DFT results

Task: estimate the r²SCAN on HSE06 geometries result for the S_O–Zr_Hf center in monoclinic HfO2 in P21/c, monoclinic (charge -1, spin 1/2, on the O site with 3 Hf at a mean 2.08 Å, about C1 symmetry, nucleus: O with 3 Hf at 2.13 to 2.25 Å and 1 Zr at 2.18 Å, 2.18 Å from the atom with the most spin).
Answer: ¹⁷O quadrupolar coupling constant CQ -0.47 MHz and local spin population from Voronoi analysis 0.067 electrons

Q: What does r²SCAN on HSE06 geometries give for Ge on Al's site next to Mg on Al's site in alpha-Al2O3 in R-3c (charge +1, spin 1/2, about C1 symmetry, nucleus: O with 4 Al at 1.84 to 2.06 Å, 2.73 Å from the atom with the most spin) (remark: HSE06, which gave the structure, may spread the hole too far)?
A: The ¹⁷O quadrupolar coupling constant CQ is 2.15 MHz and the local spin population from Voronoi analysis is 0.051 electrons.

Q: What does r²SCAN on HSE06 geometries give for a Cr_Zr center in monoclinic ZrO2 in P21/c, monoclinic (charge -2, spin 2, about C1 symmetry, nucleus: O with 2 Zr at 1.96 to 1.97 Å, 2.66 Å from the atom with the most spin)?
A: The ¹⁷O quadrupolar coupling constant CQ is 0.97 MHz and the local spin population from Voronoi analysis is 0.024 electrons.

Task: estimate the PBEsol on HSE06 geometries result for the Ti_Hf–H_i center in hafnon (HfSiO4) (charge 0, spin 1/2, about C1 symmetry, nucleus: O with 1 Si at 1.62 Å, 1 Hf at 2.11 Å and 1 Ti at 2.17 Å, 2.17 Å from the atom with the most spin) (remark: the sign means little, as η is near 1).
Answer: ¹⁷O quadrupolar coupling constant CQ -2.63 MHz